{"formula": "amorphous form of InGaZnO4", "case": "O atom (bonded to 2 In and 2 Zn; to 1 In, 1 Ga and 1 Zn without the defect; 1.63 Å from the defect) at an O vacancy (charge +2; the missing O was bonded to 3 In and 1 Zn; nearest metals In at 2.1 Å, Zn at 2.2 Å, In at 2.4 Å, In at 2.9 Å and Ga at 3.0 Å)", "xc": "LAK on r²SCAN geometries", "remark": "such values missed their lab check; a learned potential made the glass; the sign means little, as η is near 1", "¹⁷O NMR quadrupolar coupling parameter C_Q [MHz]": 2.50}
{"formula": "the aqueous reaction CH3C(O)OOH + GeHF(GeH3)2 → CH3COOH + GeF(OH)(GeH3)2", "case": "undissociated molecules at 1 mol/L in pure water, no explicit solvent", "xc": "LC-ωPBE-D3(BJ)/SMD//B3LYP-D4", "remark": "checked against only a few measurements", "ΔG of reaction (25 °C) [kJ/mol]": -380.1}
{"formula": "clean Co(0001)", "case": "reaction HfCp(OMe)3 → Hf(C5H5)(OMe)2* + OMe* (HfCp(OMe)3 = (cyclopentadienyl)trimethoxohafnium), 0.84 nm² supercell", "xc": "RPBE//r²SCAN+rVV10", "remark": "not checked against measurements", "ΔE_rxn (separated reactants → adsorbed products, surface annealed) [eV]": 0.90}
{"formula": "dissociation of adsorbed CH2NC(CH3)NC into adsorbed CHNC(CH3)NC and H on Ru(0001)", "xc": "r²SCAN+rVV10//rev-vdW-DF2", "remark": "not checked against measurements", "energy change of the surface reaction, each species adsorbed on its own [eV]": -0.37}
{"formula": "β-Ga2O3 (C2/m) with Hf on 1.67% of the Ga sites (6.3×10²⁰ cm⁻³)", "case": "periodic array of neutral dopants, site beside 6 O, at the undoped r2SCAN lattice, no spin-orbit coupling", "xc": "r²SCAN", "remark": "not checked against measurements", "E_F − E_CBM of the pure host at equal electron concentration with a homogeneous compensating background charge [eV]": 0.840}
{"formula": "a free-standing (100) film of 8 cation layers cut from tetragonal (P42/nmc) Hf0.5Zr0.5O2", "case": "indexed on a 3.6 × 3.6 × 5.2 Å cell, Hf and Zr in alternate planes, with 3 × (O replaced by 2 F) on each face per 37 Å² cell", "xc": "one-shot HSE06 on r²SCAN+rVV10 orbitals and geometries", "remark": "this method missed its lab check; it may have no barrier to the lower form; only metastable; the k-mesh can miss a band edge", "bulk-based ionization potential (IP) of the surface with higher E_vac [eV]": 10.65, "ionisation energy from the bulk band edge (face with the lower vacuum level) [eV]": 10.00}
{"formula": "the gas-phase reaction [Zn(OiPr)2]2 → 2 Zn(OiPr)2", "xc": "a collision-limit estimate on r²SCAN-D4//PBE0-D3(BJ)", "remark": "not checked against measurements", "upper bound on log10(k∞/s⁻¹) at 200 °C": 1.4, "upper bound on log10(k∞/s⁻¹) at 300 °C": 4.7, "upper bound on log10(k∞/s⁻¹) at 400 °C": 7.0}
{"formula": "two-atom system of uncharged Co and Cd in free space", "case": "head-on impact, CM-frame energies, lowest electronic state obtained", "xc": "scalar-relativistic PBE0", "remark": "not checked against measurements", "minimum interatomic separation R_min in a collision at 1000 eV [Å]": 0.610, "minimum interatomic separation R_min in a collision at 3000 eV [Å]": 0.4375}
{"formula": "dimerized Si(100) (2×1) with a monolayer of F, one on each dimer atom", "case": "surface Si atom (bonded to F and 3 Si, and to N of the adsorbate; 1.3 Å below the adsorbate-free surface's top heavy atom) beside intact adsorbed N2H4, adsorbate coverage of 0.85 per nm²", "xc": "r²SCAN on r²SCAN+rVV10 geometries", "ground-state Bader charge of Si [e]": 1.29, "Bader charge on core-ionised Si, counting the hole's positive charge [e]": 0.12}
{"formula": "gas-phase ligand-exchange reaction SiCl4 + AlI3 → SiCl3I + AlClI2", "xc": "ωB97X-D3(BJ)", "ΔS_r(T = 298 K, P = 1 bar) [J/(mol K)]": 24.3, "zero-point energy difference (products minus reactants) [kJ/mol]": -0.5}
{"formula": "Mo(110) slab with a single Cu-for-Mo substitution at 4.4 Å depth", "xc": "BEEF-vdW on rescaled rev-vdW-DF2 geometries", "remark": "the same calculation in rev-vdW-DF2 missed its lab check on pure metals", "formation energy of substitutional Cu on the Mo site (referenced to the elemental solids) [eV]": 1.08}
{"formula": "amorphous multicomponent oxide with In, Ga and Zn cations in a mole ratio of 4:1:1", "case": "metal with a share of the trapped electrons at an O vacancy holding one H (charge -1; with two electrons trapped on metals)", "xc": "HSE06 on r²SCAN geometries", "remark": "such values missed their lab check; a learned potential made the glass; some sites may ionize in a larger cell; some sites aren't minima in HSE06; some sites include a lasting rearrangement of the glass; most sites are probably less stable than at charge +1", "⁷¹Ga nuclear quadrupole coupling constant C_Q (mean absolute value, 4 sites with Ga in that position) [MHz]": 16.9, "smallest absolute ⁷¹Ga NQCC (C_Q) across 4 sites where that atom is Ga [MHz]": 9.0, "largest magnitude of the ⁷¹Ga quadrupole coupling constant C_Q over 4 sites where the metal is Ga [MHz]": 28.2, "1σ site-to-site scatter of the unsigned ⁷¹Ga quadrupole coupling C_Q (e²qQ/h) for 4 sites where the atom in question is Ga [MHz]": 9.1}
{"formula": "low quartz (silicon(IV) oxide)", "case": "Fe_{Si}, charge +1, spin 3/2, about C2 symmetry, nucleus: O with 2 Si at 1.60 to 1.63 Å, 3.5 Å from the atom with the most spin, mean of 2 alike", "xc": "HSE", "Fermi contact hyperfine coupling a_iso of ¹⁷O [MHz]": -1.04, "¹⁷O anisotropic HFCC A_aniso (A∥ = A_iso + 2A_aniso) [MHz]": -0.36, "¹⁷O quadrupolar coupling constant C_Q [MHz]": -5.44, "η_EFG": 0.25, "local spin population from Voronoi analysis [electrons]": 0.003, "integrated p spin density inside the atomic PAW sphere [electrons]": 0.002}
{"formula": "C", "sg": "Fd-3m", "case": "Cu on C's site, charge +1, spin 1, about C3v symmetry, nucleus: C with 3 C at 1.50 Å and 1 Cu at 1.82 Å, 1.82 Å from the atom with the most spin", "xc": "PBEsol on HSE06 geometries", "isotropic HFCC for ¹³C [MHz]": -1.33, "¹³C anisotropic hyperfine parameter b (A∥ = a + 2b) [MHz]": -0.22, "local spin population from Voronoi analysis [electrons]": 0.007}
{"formula": "gaseous Al(acac)2⁻", "case": "singlet, anion of: bis(acetylacetonato)aluminium", "xc": "ωB97X-D3(BJ)", "remark": "a ground state's spin is unsure", "distance from the aluminum centre to a ligand oxygen atom [Å]": 1.762, "minimum O-Al-O angle [deg]": 104, "maximum O-Al-O angle [deg]": 113}
{"formula": "Al2O3/GaN(0001) interface", "case": "Al atom (bonded to 3 O at 1.76 to 1.80 Å and 1 N at 1.86 Å; 0.9 Å into the amorphous Al2O3 from the interface at the N face (000-1) of GaN) in a stack", "xc": "PBEsol ΔSCF on HSE06 geometries", "remark": "atoms' shifts narrowly missed their lab check; one small model of the interface; the glass has partly ordered; the frozen core made Al's shifts 12% off in test molecules", "Al 2p core-level shift with respect to the mean binding energy in the a-Al2O3 interior [eV]": -0.20, "initial-state contribution to the Al 2p core-level shift relative to the mean line inside the amorphous Al2O3 [eV]": 0.06, "final-state part of the Al 2p CLS (vs. a-Al2O3 interior mean) [eV]": -0.26}
{"formula": "perovskite SrTiO3 with 2 Nb for Ti and 1 Sr vacancy in 8 formula units", "case": "lowest arrangement found, stress-free, space group P2, pseudocubic axes a ≤ b ≤ c, single domain at 0 K and fixed strain", "xc": "LDA", "remark": "the same calculation in r2SCAN+rVV10 missed its lab check; the cell is polar, so this may be a frozen ferroelectric's response; omits the quantum motion that keeps real SrTiO3 non-polar", "large-signal ε_r (E ∥ b, ±1 MV/cm)": 172, "P(1 MV/cm) − P(0) along b [μC/cm2]": 15.10, "charged energy density for a b-axis field of 1 MV/cm [J/cm³]": 6.51}
{"formula": "sphalerite zinc monoselenide", "case": "C_{Se}", "xc": "r²SCAN with HSE06 band edges", "remark": "a further charge may be stable", "max. stable charge state q [e]": 0.00, "lower limit of the stable charge states [e]": -2}
{"formula": "zinc-blende gallium monoarsenide", "sg": "F-43m", "case": "Mn_{Ga}, N↑ − N↓ equivalent to 4 μB at q = 0 and 5 μB at q = -1", "xc": "r²SCAN", "remark": "depends on the cell's size; such energies were too low in their lab check", "vertical emission energy for radiative electron capture at charge state 0 [eV]": 0.76, "vertical photoionization energy for electron emission from charge state -1 [eV]": 0.85, "vertical transition energy for radiative hole capture, initial charge state -1 [eV]": 0.10, "vertical photoionisation energy for hole release from charge state 0 [eV]": 0.19}
{"formula": "InF3 in its bulk form", "sg": "R-3c", "case": "etch reaction InF3(s) + 3 H(Me2amd)(g) → In(Me2amd)3(g) + 3 HF(g) (Me2amd = N,N'-dimethylacetamidinate)", "xc": "HSE06-D3(BJ)//r²SCAN+rVV10", "remark": "only r2SCAN+rVV10 has a lab check's verdict", "overall ΔE per removed atom [eV]": 2.61}
{"formula": "Ti2AlN", "sg": "P6_3/mmc", "case": "Ru_{Ti}", "xc": "r²SCAN", "remark": "not checked against measurements", "Ru impurity formation energy, referenced to bulk Ru and bulk Ti [eV]": 2.17}
{"formula": "Ca interstitial in a-Ta2O5", "case": "charge state q = +2, arithmetic mean over cells", "xc": "r²SCAN", "remark": "not checked against measurements; a learned potential made the glass", "E_m for migration 10 Å away from the lowest-energy site [eV]": 2.58}
{"formula": "two-atom system of uncharged N and Mg in free space", "case": "head-on impact, CM-frame energies, lowest electronic state obtained", "xc": "scalar-relativistic r²SCAN", "remark": "not checked against measurements", "minimum interatomic separation R_min in a collision at 1 eV [Å]": 1.547, "minimum interatomic separation R_min in a collision at 3 eV [Å]": 1.428, "minimum interatomic separation R_min in a collision at 10 eV [Å]": 1.212, "minimum interatomic separation R_min in a collision at 30 eV [Å]": 0.942, "minimum interatomic separation R_min in a collision at 100 eV [Å]": 0.659, "minimum interatomic separation R_min in a collision at 300 eV [Å]": 0.464}
{"formula": "loss of neutral SiCl3 from In(SiCl3)Cl2⁻ to form InCl2⁻ in the gas phase", "xc": "ωB97M-V//ωB97X-D3(BJ)", "remark": "not checked against measurements", "0 K dissociation energy [eV]": 1.67}
{"formula": "clean CoSi2(111) surface with Si–Co–Si trilayer termination", "case": "N atom (in C8H21N2Si; bonded to 2 C and Si, and to Si of the surface; one of 2 alike) of reacted SiH2(NEt2)2 (split into C8H21N2Si (on Co and Si) and H (on Co)), adsorbate coverage of 0.91 per nm²", "xc": "PBEsol ΔSCF on r²SCAN+rVV10 geometries", "remark": "not checked against measurements; other products may be lower", "core-level N 1s binding-energy shift (relative to N bonded to 2 C and Si in gaseous SiH2(NEt2)2, after adding the adsorbate-free surface's work function) [eV]": 0.99}
{"formula": "TiSi2 (titanium disilicide)", "sg": "Fddd", "case": "V_Ti–P complex, 7 Si and 4 Ti around P, a single Si shifted from its regular site to one normally occupied by Ti, counting the energy to form the vacancy, P uptake from PH3 giving off H2, removed Ti placed in a pure Ti reservoir", "xc": "r²SCAN+rVV10 on rescaled r²SCAN geometries", "remark": "not checked against measurements", "solution energy E_sol excluding zero-point energy [eV]": 4.10, "ZPE-corrected solution energy (ZPE from r2SCAN) [eV]": 3.90}
{"formula": "gaseous PtCl", "case": "name: platinum monochloride", "xc": "r²SCAN-D4//ωB97X-D3(BJ)", "remark": "not checked against measurements; includes a large, rough spin-orbit shift", "AIE [eV]": 9.35, "vertical EA [eV]": 2.38, "EA (adiabatic) [eV]": 2.38, "anion VDE [eV]": 2.39}
{"formula": "the gas-phase dissociative ionization e⁻ + MoClBr2 → MoBr2 + Cl⁺ + 2 e⁻", "xc": "r²SCAN-D4//ωB97X-D3(BJ)", "remark": "not checked against measurements", "thermodynamic threshold energy at 0 K [eV]": 17.05}
{"formula": "gas-phase reaction Ge(OiPr)2 → GeH(OiPr) + Me2CO", "xc": "ωB97M-V//PBE0-D3(BJ)", "remark": "not checked against measurements; the saddle lies below the separated products", "single-step barrier height in enthalpy at 298 K [kJ/mol]": 130.4, "ΔG^‡ for one step at 298 K, 1 bar [kJ/mol]": 132, "ΔG^‡ for one step at 500 K, 1 bar [kJ/mol]": 132, "ΔG^‡ for one step at 700 K, 1 bar [kJ/mol]": 132}
{"formula": "SiFN(CH3)2* fragmentation step giving N(CH3)2* + SiF* on a CoSi(100) slab with an Co/Si mixed termination", "xc": "rev-vdW-DF2", "N–Si distance in the transition state, breaking bond [Å]": 3.15, "imaginary frequency of the transition state (magnitude, rigid slab) [cm^-1]": 82, "transition-state net Bader charge of the adsorbate [e]": -0.42, "ZPE correction to the forward barrier [eV]": -0.04}
{"formula": "the gas-phase reaction Ti(NMe2)3(OSiMe3) → Ti(NMe2)3 + OSiMe3", "xc": "CCSD(T)//PBE0-D3(BJ)", "remark": "not checked against measurements", "BDE_298 [kJ/mol]": 542.2}
{"formula": "the reaction CH2C(CH2)NH* → CH2C(CH2)N* + H* on Si-terminated NiSi2(111)", "xc": "r²SCAN+rVV10//rev-vdW-DF2", "remark": "the same calculation in rev-vdW-DF2 missed its lab check", "E_a from the adsorbed reactant [eV]": 1.43}